Simulation summary

detailed balance with unit sticking on optB88-vdW//rev-vdW-DF2 gives SiFI3* on mixed Ru/Si-terminated RuSi(110) (CsCl structure) (remark: the same calculation in rev-vdW-DF2 missed its lab check on binding energies; some starts fell apart, so it may be short-lived) a log10 of the desorption rate constant in s⁻¹ (200 °C) of 5.9, a log10 of the desorption rate constant in s⁻¹ (300 °C) of 7.8 and a log10 of the desorption rate constant in s⁻¹ (400 °C) of 9.1. DD-r²SCAN gives Fe on Si's site in alpha-quartz SiO2 in P3221 (net spin 3 μB at charge +1 and 4 μB at charge 0) (remark: such values missed their lab check) a vertical emission energy if radiative (electron capture at charge +1) of 7.03 eV, a vertical photoionization energy (electron release from charge 0) of 10.05 eV, a vertical emission energy if radiative (hole capture at charge 0) of 0.53 eV and a vertical photoionization energy (hole release from charge +1) of 3.55 eV. PBEsol predicts that the Ba2ZrO4 member of the Ruddlesden-Popper homologous series ((001) film at -2% biaxial strain, space group I4/mmm, the ideal Ruddlesden-Popper cell's axes a ≤ b) (remark: the same calculation in PBEsol on the r2SCAN+rVV10 structure missed its lab check; its symmetry isn't settled) has an optical permittivity along a of 4.56, an optical permittivity along b of 4.56 and an optical permittivity along c of 4.63. r²SCAN+rVV10 predicts that Al0.67Sc0.33N, layered hexagonal, buckling suppressed by constraint, La dopant on 8.33% of cation sites (clamped to the wurtzite phase's (0001) plane at +2% biaxial strain, one quasi-random Al28Sc16La4N48 cell) has an effective coordination number of Al of 3.7, a mean bond length of Al of 1.909 Å, an effective coordination number of Sc of 4.3, a mean bond length of Sc of 2.082 Å, an effective coordination number of La of 4.6 and a mean bond length of La of 2.311 Å. ωB97M-V/SMD//B3LYP-D4 gives the second transition state in the aqueous cleavage of the Si-N bond of Si(OH)3-NHSiH3 (a cluster model of silicon nitride) by OH⁻ with N(CH3)4⁺ (3 further explicit waters, etchant at 1 mol/L, its parts already together, associative path; at this point: H transfer) a Si-N Wiberg bond order (bond to the leaving group) of 0.49, an intrinsic atomic orbital charge on the central Si of 1.82 e and an intrinsic atomic orbital charge on the leaving N of -1.05 e. r²SCAN with HSE06 band edges gives B_{i} in zinc-blende ZnSe (remark: a lower state may be missing; an unsure finite-size correction; the host's gap may be too narrow) a transition level above valence band (+3/+1) of 0.82 eV and a transition level below conduction band (+3/+1) of 1.60 eV. r²SCAN gives S on Si's site next to interstitial O in diamond cubic Si in Fd-3m (charge +2, Cs symmetry, local vibrational mode: the highest of 2, an asymmetric Si-O-Si stretch) a share of the mode's kinetic energy (on the defect's O) of 0.79, a share of the mode's kinetic energy (on a Si 1.60 Å from the defect's O) of 0.14, a share of the mode's kinetic energy (on a Si 1.65 Å from the defect's O) of 0.07 and an angle of the motion from a ⟨111⟩ direction (for the defect's O) of 4 degrees. HSE06 band edges on the r²SCAN+rVV10 line-up gives the short-circuited Mo(110)/Pca2_1-Hf0.5Zr0.5O2(001)/Mo(110) heterostructure (8 cation planes thick, ordered alloy, at -2% biaxial strain, bcc Mo strained to fit the film, abrupt single-domain model, polarization counted from cubic fluorite) (remark: this method missed its lab check) an electron barrier (interface that the polarization points away from) of 2.30 eV, an electron barrier (interface that the polarization points toward) of 2.38 eV, a hole barrier (interface that the polarization points away from) of 3.48 eV and a hole barrier (interface that the polarization points toward) of 3.39 eV. r²SCAN gives an O atom (neighbours Ga at 1.83 Å (which has 4 O), Zn at 1.97 Å (4 O), In at 2.16 Å (4 O); 4.45 Å from the defect) at an O vacancy holding one H (charge 0; as H on metal; the missing O was bonded to 1 In, 1 Ga and 2 Zn; nearest metals Ga at 1.6 Å, Zn at 1.9 Å, In at 2.6 Å, Zn at 2.6 Å and Zn at 3.6 Å) in amorphous oxide with a metal composition of In:Ga:Zn = 1:3:2 (remark: not checked against measurements; a learned potential made the glass; it may ionize in a larger cell; this form is never the stable one in HSE06) an isotropic ¹⁷O hyperfine coupling of -80.0 MHz, a principal ¹⁷O hyperfine value (smallest in size) of -68.0 MHz, a principal ¹⁷O hyperfine value (middle in size) of -69.0 MHz and a principal ¹⁷O hyperfine value (largest in size) of -101 MHz. ωB97X-D3(BJ) gives gaseous Si(vinyl)Cl3 (name: trichloro(vinyl)silane) a Hirshfeld charge on the Si atom of 0.36 e, a Hirshfeld charge on the vinyl ligand of -0.07 e and a Hirshfeld charge on each Cl atom of -0.10 e. r²SCAN+rVV10//rev-vdW-DF2 gives the elementary step WOF4(ads) + H(ads) → WOF3(ads) + HF(ads) on tetragonal WSi2(112) with Si termination (remark: this method puts whole depositions too far uphill) a reaction energy (each species adsorbed separately) of -0.47 eV. transition-state theory on rev-vdW-DF2//r²SCAN+rVV10 predicts that the reaction O-[C5H13O2Si]* + HfCl4 → O-HfCl3* + [C5H13O2Si]Cl at a full inhibitor layer of trimethoxy(propyl)silane (bound by Si(nPr)(OMe)3 + H* → SiC5H13O2* + CH4O; 1.6 per nm²) on amorphous Ta2O5 with 4.7 OH/nm² (1.27 nm² cell, gas at 10 Pa) (remark: not checked against measurements; one patch of a glass that a learned potential made; the slab has a lower form; with estimated vibrations) has a log10 of the rate constant of the reaction from the adsorbed state in s⁻¹ (250 °C) of -5.9. RPBE//r²SCAN+rVV10 gives the etch step (*N)SiF3 + H2O(g) + H2O(g) → *NH + H2O(g) + SiF3(OH)(g) (H2O breaking the last Si-N back bond, with a second H2O as the proton's relay; once the site has reacted with 2 HF; the site also has a dative bond) on β-Si3N4(0001) with a NH2 coverage of 6.0 nm⁻² and a NH coverage of 6.0 nm⁻² (1.50 nm² cell) (remark: not checked against measurements; the reference surface relaxed to a lower form) a co-adsorption energy of both molecules before reaction (negative if bound) of -0.39 eV. r²SCAN predicts that an O vacancy near the interface of a SiO2 layer on the polar faces of GaN (0.7 Å into the amorphous SiO2 from interface 1, the Ga face, (0001), of GaN against SiO2, total charge 0, reaction: the O vacancy + H2 → 2 H on its cations) (remark: one path at one site in one model; not checked against measurements) has a forward barrier of 0.34 eV, a reverse barrier of 1.68 eV and a reaction energy (final less initial state) of -1.34 eV. r²SCAN+rVV10 predicts that one N2 molecule in non-crystalline sp² BN (at one cell's lowest site, centred 2.8 Å from the nearest atom of the undisturbed glass, closest contact N to B 2.72 Å) (remark: not checked against measurements; the glass is a bond-switching model; for the intact gas, which may also react with the glass) has a solution energy (from the free gas, negative if bound) of -0.14 eV and a zero-point correction to the solution energy of 0.04 eV. r²SCAN with semicore states gives an In atom (bonded to 6 O at 2.09 to 2.39 Å) in low-density non-crystalline InGaZnO4 (mass density 4.75 g/cm³) (defect-free, quenched sample 7) (remark: such values missed their lab check, which had only other elements; a learned potential made the glass) a quadrupole coupling C_Q of ¹¹⁵In of -243 MHz.